Simulation summary

According to DFT (r2SCAN), Ba1 O6 Pt1 Ta1 (P312, trigonal) has a magnetisation μ0M of 0.083 T and a P(EF) of -97 %.
According to DFT (r2SCAN), CrMnNi6 (P4/mmm) has a magnetisation μ0M of 1.17 T and a P(EF) of 18 %.
At the DFT (r2SCAN) level, Al2 Au1 Pt1 Zr2 (P-6m2, hexagonal) shows a magnetisation μ0M of 0.12 T and a P(EF) of -4 %.
At the DFT (r2SCAN) level, Cu4 Y3 Zr1 (P4/mmm, tetragonal) shows a magnetisation μ0M of 0.025 T and a P(EF) of 6 %.